Simulation summary

r2SCAN run on Sr2Ir3Ga (R-3m) finished: E_surf for the lowest-energy termination of the most easily formed face = 0.38 J m⁻², work function ϕ of the energetically favoured termination of the easiest-to-form crystal face = 2.42 eV
r2SCAN run on Ba2CaSc4In3O2 (I4/mmm) finished: E_surf for the lowest-energy termination of the most easily formed face = 0.23 J m⁻², work function ϕ of the energetically favoured termination of the easiest-to-form crystal face = 1.81 eV
r2SCAN run on Ca3MgO (Pm-3m) finished: E_surf for the lowest-energy termination of the most easily formed face = 0.57 J m⁻², work function ϕ of the energetically favoured termination of the easiest-to-form crystal face = 2.84 eV
r2SCAN run on Nb2W3Ir (P4/mmm), element: Ir finished: E_surf for the lowest-energy termination of the most easily formed face = 2.42 J m⁻², work function ϕ of the energetically favoured termination of the easiest-to-form crystal face = 4.46 eV
r2SCAN run on ordered Ba0.5Sr0.5ThSc2PtGeN (P4/nmm) finished: E_surf for the lowest-energy termination of the most easily formed face = 0.23 J m⁻², work function ϕ of the energetically favoured termination of the easiest-to-form crystal face = 1.74 eV
r2SCAN run on KSc4GeAs2Te2 (R-3m) finished: E_surf for the lowest-energy termination of the most easily formed face = 0.54 J m⁻², work function ϕ of the energetically favoured termination of the easiest-to-form crystal face = 1.13 eV
r2SCAN run on BaRuIrB2 (C2/c) finished: E_surf for the lowest-energy termination of the most easily formed face = 0.49 J m⁻², work function ϕ of the energetically favoured termination of the easiest-to-form crystal face = 1.85 eV
r2SCAN run on Th4N5 (R-3m) finished: E_surf for the lowest-energy termination of the most easily formed face = 1.00 J m⁻², work function ϕ of the energetically favoured termination of the easiest-to-form crystal face = 3.20 eV
r2SCAN run on Ba4Nb12O19 (Cmmm) finished: E_surf for the lowest-energy termination of the most easily formed face = 0.91 J m⁻²
r2SCAN run on Ba3MgAu5 (Pmmn) finished: E_surf for the lowest-energy termination of the most easily formed face = 0.34 J m⁻², work function ϕ of the energetically favoured termination of the easiest-to-form crystal face = 2.09 eV
r²SCAN+rVV10 run on Sr2YS3 (I4/mmm) finished: E_surf for the lowest-energy termination of the most easily formed face = 0.57 J m⁻², work function ϕ of the energetically favoured termination of the easiest-to-form crystal face = 1.28 eV
r²SCAN+rVV10 run on ordered AcTe0.5Se0.5 (Fd-3m) finished: E_surf for the lowest-energy termination of the most easily formed face = 0.64 J m⁻², work function ϕ of the energetically favoured termination of the easiest-to-form crystal face = 2.41 eV
r2SCAN run on La2Lu3YMoSb2 (Amm2) finished: E_surf for the lowest-energy termination of the most easily formed face = 0.75 J m⁻², work function ϕ of the energetically favoured termination of the easiest-to-form crystal face = 3.24 eV
r2SCAN run on W8ZnSi (P4/nmm), element: Si finished: E_surf for the lowest-energy termination of the most easily formed face = 0.94 J m⁻², work function ϕ of the energetically favoured termination of the easiest-to-form crystal face = 4.32 eV, plan-view Si share of the lowest-surface-energy plane = 0.00 %
r2SCAN run on Ba2Sr2Hf3Nb4O15 (P4/mmm) finished: E_surf for the lowest-energy termination of the most easily formed face = 1.06 J m⁻², work function ϕ of the energetically favoured termination of the easiest-to-form crystal face = 1.13 eV
r2SCAN run on BaPd2Sn (P63/mmc) finished: E_surf for the lowest-energy termination of the most easily formed face = 0.64 J m⁻², work function ϕ of the energetically favoured termination of the easiest-to-form crystal face = 2.63 eV
r2SCAN run on Ac6AsS5 (P-3m1) finished: E_surf for the lowest-energy termination of the most easily formed face = 0.64 J m⁻², work function ϕ of the energetically favoured termination of the easiest-to-form crystal face = 1.85 eV
r2SCAN run on CsLa4As2Te3 (R-3m) finished: E_surf for the lowest-energy termination of the most easily formed face = 0.36 J m⁻²
r2SCAN run on Ba4Ti7TaAs8O4 (Pmmm) finished: E_surf for the lowest-energy termination of the most easily formed face = 0.69 J m⁻²
r2SCAN run on RbNi12Cu3Zn7Te2 (P4/mmm) finished: E_surf for the lowest-energy termination of the most easily formed face = 0.30 J m⁻², work function ϕ of the energetically favoured termination of the easiest-to-form crystal face = 1.56 eV
r²SCAN+rVV10 run on CsBa4Ge5 (Cmcm) finished: E_surf for the lowest-energy termination of the most easily formed face = 0.16 J m⁻², work function ϕ of the energetically favoured termination of the easiest-to-form crystal face = 1.31 eV
r2SCAN run on BaSc3Ru2Ge (I4/mmm) finished: E_surf for the lowest-energy termination of the most easily formed face = 0.26 J m⁻², work function ϕ of the energetically favoured termination of the easiest-to-form crystal face = 1.98 eV
r2SCAN run on YNb2Pd9 (I4/mmm) finished: E_surf for the lowest-energy termination of the most easily formed face = 1.53 J m⁻², work function ϕ of the energetically favoured termination of the easiest-to-form crystal face = 4.41 eV, plan-view Pd share of the lowest-surface-energy plane = 96 %
r2SCAN run on La6As2PF6 (P-31m) finished: E_surf for the lowest-energy termination of the most easily formed face = 0.52 J m⁻²
r2SCAN run on LaY2Hf6N9 (P-31m) finished: E_surf for the lowest-energy termination of the most easily formed face = 1.40 J m⁻², work function ϕ of the energetically favoured termination of the easiest-to-form crystal face = 1.77 eV
r2SCAN run on Ba2Mg4Cu6Si3 (R-3m) finished: E_surf for the lowest-energy termination of the most easily formed face = 0.16 J m⁻², work function ϕ of the energetically favoured termination of the easiest-to-form crystal face = 2.24 eV
r2SCAN run on RaPtSi (P213) finished: E_surf for the lowest-energy termination of the most easily formed face = 0.69 J m⁻², work function ϕ of the energetically favoured termination of the easiest-to-form crystal face = 2.04 eV
r2SCAN run on Ba5Ta6O18 (P4/mmm) finished: E_surf for the lowest-energy termination of the most easily formed face = 0.48 J m⁻²
r2SCAN run on BaZr2Al2O (P4/mmm) finished: E_surf for the lowest-energy termination of the most easily formed face = 0.11 J m⁻², work function ϕ of the energetically favoured termination of the easiest-to-form crystal face = 2.08 eV
r²SCAN+rVV10 run on Sr8O7 (Cmme) finished: E_surf for the lowest-energy termination of the most easily formed face = 0.31 J m⁻², work function ϕ of the energetically favoured termination of the easiest-to-form crystal face = 2.01 eV
r2SCAN run on CsMg2Rh8Ge2As3 (P4/mmm) finished: E_surf for the lowest-energy termination of the most easily formed face = 0.32 J m⁻², work function ϕ of the energetically favoured termination of the easiest-to-form crystal face = 1.16 eV
r2SCAN run on La2ThV2N6 (I4/mmm) finished: E_surf for the lowest-energy termination of the most easily formed face = 0.94 J m⁻²